First-principles data

[HSEsol] sinoite (disilicon dinitride oxide), at 4 GPa: computed band gap = 6.77 eV
[optB88-vdW] PbTi2C (space group #194), +1.5% biaxial strain in the (0001) plane, other dimensions held: computed band gap = 0.00 eV
[AM05] Mg3ZnO4 (space group Cmmm), -1.2% biaxial strain in the (001) plane: computed band gap = 3.38 eV
[DFT-PBEsol] SrSbO3 (space group #221): computed band gap = 0.00 eV
[mBJ] ordered In0.5Ga0.5As0.5Sb0.5 (space group #25), at 1.5 GPa: computed band gap = 0.21 eV
[optB88-vdW] NbTiSr2O6 (space group #123), +1.6% uniaxial strain along [110]: computed band gap = 0.00 eV
[PBE0] CdCaSi2O6 (space group #15): computed band gap = 6.12 eV
[DFT (LDA)] Ge2As2Te5 (space group #164), -2% biaxial strain in the (0001) plane: computed band gap = 0.00 eV
[PBEsol+U] WIn6O12 (space group #148): computed band gap = 2.01 eV
[GLLB-SC] palladium ditelluride, atomically thin sheet: computed band gap = 2.04 eV
[PW91] Sc2YN3 (space group P-3m1), on the lattice of Sc2InN3: computed band gap = 0.00 eV
[MS2] AlBN2 (space group #187), at 0.5 GPa: computed band gap = 2.67 eV